Computed values

PBEsol on r²SCAN+rVV10 geometries run on (In, F) co-substituted perovskite SrTiO₃ (1 In on Ti sites and 1 F on O sites per 8 formula units), most stable configuration found, fully relaxed, P1 symmetry, pseudocubic a ≤ b ≤ c (remark: not checked against measurements) finished: avg. F Born effective charge (BEC, aa component) = -1.35 e, average Z*bb(F) = -1.38 e, mean F Born charge Z* parallel to the c axis = -2.36 e
ωB97M-V/SMD//B3LYP-D4 run on Y-O scission intermediate (Y₂O₃ model cluster: Y(OH)₂(H₂O)-OY(OH)₂(H₂O), etchant: F⁻, solvent: water), 3 further explicit waters, etchant at 1 mol/L, a path on which the metal first binds the new group; at this point: with the bond whole and a new group other than water on the metal finished: WBI of the Y–O bond to the leaving group = 0.40, IAO net charge q(Y) of the central atom = 1.37 e, IAO charge q(O) of the leaving atom = -0.86 e, Wiberg bond index of the newly formed Y–F bond = 0.58
r²SCAN run on ordered Hf₀.₅Zr₀.₅O₂ (Pc), zirconium vacancy defect (Vac_Zr), N↑ − N↓ equivalent to 0 μB at q = 0 and 1 μB at q = -1 (remark: the same atoms are lower as another defect; a lower electronic state was found; one vibration describes it poorly; such values missed their lab check) finished: Huang–Rhys factor S for relaxation in charge state 0 from the geometry of charge state -1 = 19, effective phonon energy ħΩ in charge state 0, along the 0/-1 configuration coordinate = 72 meV, effective phonon energy ħΩ in charge state -1, along the 0/-1 configuration coordinate = 31 meV
GGA-PBEsol run on cluster of 2 Ta atoms on Si(111) with each top Si atom bonded to one CH₃, lowest-energy structure found, unreacted with the surface (remark: the same calculation in r2SCAN+rVV10 missed its lab check; may include a change of the surface itself; rests on an intact structure that is metastable against reacting with the surface; a lower structure may have been missed) finished: per-atom dissociation energy of the supported cluster into isolated adatoms = 3.08 eV, reaction energy for cluster(N) → cluster(N−1) + isolated adatom, all adsorbed = 6.16 eV
a collision-limit estimate on ωB97M-V//PBE0-D3(BJ) run on gas-phase reaction Ag(iPr-fmd) → Ag + iPr-fmd, iPr-fmd: N,N'-diisopropylformamidinato (remark: not checked against measurements) finished: log10 of the upper limit to the high-pressure-limit rate constant (s⁻¹) at 200 °C = -6.3, log10 of the upper limit to the high-pressure-limit rate constant (s⁻¹) at 300 °C = -2.2, log10 of the upper limit to the high-pressure-limit rate constant (s⁻¹) at 400 °C = 0.7
DFT-LDA run on wurtzite AlN with Gd on 16.7% of the cation sites, (0001) film at +3% biaxial strain, one quasi-random Al40Gd8N48 cell, uniform polarization reversal through the layered hexagonal structure finished: spontaneous polarization Ps (half the switched charge along c) = 105.8 μC cm⁻²
r²SCAN run on amorphous In-Ga-Zn-O (In:Ga:Zn = 2:1:2), O atom (bonded to 3 In; to 3 In and 1 Ga without the defect; 3.58 Å from the defect) at an O vacancy (charge +2; the missing O was bonded to 2 In, 1 Ga and 1 Zn; nearest metals Zn at 1.9 Å, Ga at 2.0 Å, In at 2.4 Å, In at 2.6 Å and Ga at 3.3 Å) (remark: such values missed their lab check; a learned potential made the glass) finished: nuclear quadrupole coupling constant C_Q of ¹⁷O = 2.72 MHz, asymmetry parameter η of the electric field gradient tensor = 0.82
ωB97M-V/SMD//B3LYP-D4 run on aqueous cleavage of the Si-O bond of Si(OCH3)2(CH=CH2)-OCH3 by acid hydrolysis with H3O⁺, explicit solvation by 3 further H2O, 1 mol dm⁻³ etchant, by an associative mechanism (remark: this method missed its lab check; probably too high, as the hydronium must stay beside the bond) finished: Gibbs free energy of the reactant complex relative to the separated reactants at 25 °C = 23.0 kJ/mol, ΔG at 25 °C from the separated reactants to the first transition state (Si–O bond formation with hydrogen transfer) = 76.9 kJ/mol, Gibbs free energy of the intermediate (adduct) relative to the separated reactants at 25 °C = 64.6 kJ/mol, relative Gibbs energy of TS2 (Si-O cleavage and H transfer, 25 °C, separated reactants = 0) = 66.5 kJ/mol, Gibbs energy ΔG of the post-reactive complex relative to the reactants at infinite separation (25 °C) = 20.8 kJ/mol
r²SCAN+rVV10 run on wurtzite Al₀.₆₇Sc₀.₃₃N(0001) film sandwiched between Ti-terminated TiN(111) electrodes under short-circuit conditions, 8 cation planes thick, ordered alloy with zigzag chains of the rarer cation, rock-salt TiN strained to fit the film, abrupt single-domain model, with 2/3 N added for each outermost cation at its top interface, polarized toward the top interface, at the interface that the polarization points toward (remark: not checked against measurements; the electrode is strained by up to 5.6%) finished: d(outermost film cations–first electrode plane) = 2.96 Å, electrode rumpling (first atomic layer) = 0.17 Å, Bader charge per unit area of the electrode half nearer the interface = 7.73 e/nm², average Bader charge per N atom in the film's outermost N layer = -2.04 e, maximum vertical offset Δz of the film's N from its outermost cations (positive toward the electrode) = 1.78 Å
RPBE//rev-vdW-DF2 run on CH₃CH* + O* → CH₃C* + OH* step on the (101̄1) surface of Ru finished: barrier height from the separately adsorbed reactants = 1.08 eV
rev-vdW-DF2 run on the reaction CCCC* → 2 C2* on Si-terminated MnP-type RhSi(011) (axes b < a < c) finished: C···C distance in the TS, breaking bond = 2.22 Å, modulus of the imaginary harmonic frequency of the transition structure on a rigid slab = 314 cm^-1, q_ads(TS), net Bader charge = -2.64 e, ZPE correction to Ea,fwd = -0.08 eV
HSE run on wurtzite zinc oxide (P6₃mc), oxygen vacancy defect (Vac_O), charge +1, spin 1/2, about C3v symmetry, nucleus: O with 4 Zn at 1.97 Å, 4.9 Å from the atom with the most spin, mean of 6 alike (remark: this charge is never the stable one) finished: oxygen-17 hyperfine interaction tensor eigenvalue closest to zero = -1.03 MHz, intermediate-magnitude principal value of the ¹⁷O hyperfine tensor = -1.10 MHz, largest-magnitude principal value of the ¹⁷O hyperfine tensor = -1.73 MHz, core correction A1c to the ¹⁷O Fermi-contact hyperfine coupling = 0.16 MHz
rev-vdW-DF2//r²SCAN+rVV10 run on methylated amorphous SiO2 (a model of SiOCH), with 2.8 Si-CH3 and 1.4 OH per nm², reaction O-[C3H9Si]* + RuCpEt(CO)2 → O-Ru(C5H5)(CO)2* + [C3H9Si]Et (RuCpEt(CO)2 = dicarbonyl(cyclopentadienyl)(ethyl)ruthenium) at a full inhibitor layer of (dimethylamino)trimethylsilane (bound by SiMe3(NMe2) + H* → SiC3H9* + C2H7N; 0.7 per nm²), 1.45 nm² cell (remark: not checked against measurements; a spectator ligand has slipped on or left its metal; one patch of a glass that a learned potential made; the slab may have a lower form) finished: ΔEr for forming the adsorbed products from the non-interacting reactants = 1.76 eV, ΔE, separated reactants → separated products = 2.42 eV
r²SCAN run on amorphous In-Ga-Zn-O (In:Ga:Zn = 1:2:1), O atom (bonded to 1 Ga and 2 Zn; 3.42 Å from the defect) at interstitial H (charge -1; as H on metal; nearest metals Zn at 1.6 Å, In at 2.2 Å, Ga at 2.2 Å, Ga at 3.3 Å and Zn at 3.6 Å) (remark: such values missed their lab check; a learned potential made the glass; usually not the lowest form at this charge; includes a lasting rearrangement of the glass) finished: nuclear quadrupole coupling constant C_Q of ¹⁷O = 4.80 MHz, asymmetry parameter η of the electric field gradient tensor = 0.75
r²SCAN+rVV10 run on wurtzite ZnO with Mg on 33.3% of the cation sites, (0001) film at -1% biaxial strain, one quasi-random Zn32Mg16O48 cell (remark: not checked against measurements) finished: longitudinal bulk acoustic wave velocity along the c axis, open circuit = 7.10 km/s
LC-ωPBE-D3(BJ)/SMD//B3LYP-D4 run on HF-mediated Si–N bond breaking with H₃O⁺ participation in the Si(NH₂)₂(OH)-NH₂ cluster model of SiN_x in aqueous media, explicit solvation by 3 extra waters, 1 molar etchant in preassociated form, associative channel (remark: this method missed its lab check) finished: Gibbs free energy of the reactant complex relative to the separated reactants at 25 °C = -37.5 kJ/mol, ΔG‡(TS1) vs. separated reactants (Si–F formation, 25 °C) = -23.6 kJ/mol, Gibbs free energy of the intermediate (adduct) relative to the separated reactants at 25 °C = -124.7 kJ/mol, relative free energy of TS2 at 25 °C (Si-N cleavage, separated reactants taken as zero) = -71.4 kJ/mol, Gibbs energy ΔG of the post-reactive complex relative to the reactants at infinite separation (25 °C) = -183.5 kJ/mol